Calculated properties

- CCr3N2 (space group P-6m2): r²SCAN (remark: the magnetic order is undecided) total magnetic moment per atom 0.2 Bohr magnetons per atom
- As2Cs2Mo2O16SnTi(2-12) slab (space group P-1): r²SCAN surface energy σ 0.4 J m⁻²
- Cu6Ge19O32 (space group P2/m): r²SCAN calculated energy band gap 0.0 eV
- Mn4O15Sr7 (space group I4/mmm): r²SCAN+U maximum local moment m_max 2.55 μ_B, saturation magnetisation μ_0M_s 0.00 T, energy of the lowest non-ferromagnetic order relative to the ferromagnetic state -58 meV per magnetic atom
- CaWO4 (space group I41/a): Boltzmann equation in the hybrid HSE06 relative coherence contribution to the lattice thermal conductivity at room temperature (BTE, HSE06) 14.65 %, κ_ph anisotropy ratio (max/min, 300 K, HSE06-BTE) 1.05, lattice contribution to the thermal conductivity at room temperature, minimized over direction (Boltzmann equation, HSE06 hybrid functional) 2.30 W m-1 K-1, phonon ⟨Γ/ω⟩ at room temperature (HSE06, BTE) 3.17 %, κ_l,avg (HSE06, T = 300 K) 2.4 W m-1 K-1; vs experimental value: thermal conductivity = 4.6 W/(m K) (single crystal)
- Cs4FeO6Ru (space group C2): r²SCAN+U (remark: the magnetic order is undecided) maximum local moment m_max 3.71 μ_B, saturation magnetisation μ_0M_s 0.19 T, energy of the lowest non-ferromagnetic order relative to the ferromagnetic state -11 meV per magnetic atom
- LiGe (space group I41/amd), (001) surface: r²SCAN electron work function 3.4 eV
- Ir3MgRu2 (space group P4mm): r²SCAN ρ(300 K) 16 micro-ohm cm
- Cs3Te4V (space group Pnma), temperature: 300, mass of: Cs, mass: 39.1: Boltzmann equation in r²SCAN+rVV10, with Cs's mass set to 39.1 wave-like tunneling fraction of the lattice thermal conductivity at room temperature from the Boltzmann transport equation in r2SCAN with the mass of one element altered 48.00 %, relative weight of four-phonon processes in the scattering of heat-conducting phonons at room temperature after changing the mass of one atomic species (r2SCAN Boltzmann transport) 27.0 %, phonon MFP at 50% κ_L accumulation at room temperature from the r2SCAN BTE with the atomic mass of one element modified 5.1 nm, r2SCAN phonon thermal conductivity in the a direction at room temperature from Boltzmann transport theory with one element's mass artificially altered 0.17 W m-1 K-1, phonon thermal conductivity along the b axis at room temperature from r²SCAN Boltzmann transport calculations with the mass of one atomic species modified 0.18 W m-1 K-1, r²SCAN Boltzmann transport lattice thermal conductivity κ_lat along c at room temperature with an artificial mass for one element 0.19 W m-1 K-1
- Mg2Sb2Sr (space group P-3m1): r²SCAN calculated energy band gap 1.4 eV
- BRh6Ti2 (space group Fm-3m): r²SCAN cell volume per atom 13 A^3/atom
- orthorhombic CeO3V: harmonic phonons (r²SCAN+U, with PBEsol+U's Born charges) lowest q = 0 optical phonon wavenumber at the r2SCAN+U level (negative for an unstable mode) 87 1/cm, r²SCAN+U mean phonon frequency ⟨ω⟩ 327 1/cm, zero-point energy (r2SCAN+U) 60.8 meV atom⁻¹, maximum phonon frequency (r2SCAN+U) 677 1/cm, square root of the one-axis MSD of vanadium atoms at 0 K calculated with r²SCAN+U 0.0359 Å, V mean force constant ⟨F⟩ from r2SCAN+U 319 N/m